1. amorphous HfO2 with 6.7 F per nm², reaction Hf(NMe2)* + 3 F* → Hf vacancy + HfF3(NMe2)(g) at a top Hf atom (originally bonded to 5 F and 1 O), 1.19 nm² cell: rev-vdW-DF2//r2SCAN+rVV10 (remark: not checked against measurements; one patch of a glass that a learned potential made; the surface is metastable, as it has a lower form) desorption energy of the etching product 3.70 eV
2. atomic N adsorbed on fluorinated α-Al2O3(0001), with 15.3 bridging F per nm², coverage of 0.73 nm⁻²: HSE06-D3//r2SCAN+rVV10 (remark: not checked against measurements) E_ads (negative for stable adsorption) -0.07 eV, E_ads (vs. ½ N2) 4.83 eV